DFT results

At the r²SCAN with semicore states level, a Ga atom (bonded to 4 O at 1.80 to 1.89 Å) in low-density a-InGaZnO4 (ρ = 4.75 g/cm³) (defect-free, quenched sample 1) (remark: such values missed their lab check; a learned potential made the glass) shows a quadrupole coupling C_Q of ⁷¹Ga of 16.9 MHz.
At the r²SCAN+rVV10//rev-vdW-DF2 level, CHNC(CH3)NC adsorbed on Ru(0001) (remark: the same calculation in rev-vdW-DF2 missed its lab check) shows a formation energy (against CH4(g), NH3(g) and H2(g)) of 4.88 eV.
At the DFT-HSE06 level, the F_O–Mg_Si center in low quartz (silicon(IV) oxide) (charge 0, spin 1/2, about C1 symmetry, nucleus: Si with 4 O at 1.59 to 1.67 Å, 1.67 Å from the atom with the most spin) (remark: HSE06, which gave the structure, may spread the hole too far; the isotropic part lacks core polarization) shows an isotropic ²⁹Si hyperfine coupling a of 33.0 MHz and an axial ²⁹Si hyperfine coupling b (A∥ = a + 2b) of -0.83 MHz.
According to HSE06 ΔSCF on r²SCAN+rVV10 geometries, a surface Si atom (bonded to 3 Si, and to O of the adsorbate; 0.3 Å below the adsorbate-free surface's top heavy atom; one of 2 alike) beside reacted H2O2 (split into 2 × OH (on Si)) on bare Si(100), with buckled dimers (p(2×2)) (coverage 0.85 per nm²) (remark: other products may be lower) has a core-level Si 2p3/2 binding energy (from the vacuum level of the adsorbate-free surface, calibrated to one measured line) of 104.98 eV and a core-level Si 2p3/2 binding-energy shift (relative to the substrate's own line) of 0.69 eV.